r²SCAN gives Nb1 Ru3 Y2 (space group Cmmm, no. 65) an ε2^inter(3 eV) of 21 and an ε2^inter(5 eV) of 11.
r²SCAN gives Al2 C1 N1 Zr4 (space group P-3m1, no. 164) an ε2^inter(3 eV) of 13 and an ε2^inter(5 eV) of 9.5.
r²SCAN gives Ag1 Pd7 Sb2 (space group I4/mmm, no. 139) an ε2^inter(3 eV) of 11 and an ε2^inter(5 eV) of 5.1.
r²SCAN gives Cu5 Ga1 (space group P-62m, no. 189) an ε2^inter(0.5 eV) of 33, an ε2^inter(0.75 eV) of 20, an ε2^inter(1 eV) of 31, an ε2^inter(1.25 eV) of 36, an ε2^inter(1.5 eV) of 28 and an ε2^inter(2 eV) of 7.5.
r²SCAN predicts that Ca1 Pd6 Sn4 (space group P-6m2, no. 187) has an ε2^inter(3 eV) of 10 and an ε2^inter(5 eV) of 6.5.
r²SCAN gives CuHgCr4S8 (space group F-43m) an ε2^inter(3 eV) of 8.5 and an ε2^inter(5 eV) of 6.4.
r²SCAN predicts that RhPtZnAl (space group P4mm) has an ε2^inter(3 eV) of 9.8 and an ε2^inter(5 eV) of 5.6.
r²SCAN predicts that Ni8PtP2 (space group Cm) has an ε2^inter(3 eV) of 11 and an ε2^inter(5 eV) of 6.5.